Simulation summary

With PBEsol, we obtain for a RbCl2(1 0 0) slab [I4/mmm] (thickness t = 6.7 Å) a specific surface energy of 0.31 J/m^2.